## Lu₂SnCl₂ (P3̄m1, trigonal), free-standing 2D crystal, 1-layer
r2SCAN results
electronic density of states near the Fermi level (within about 0.2 eV): 0.190 states/eV per atom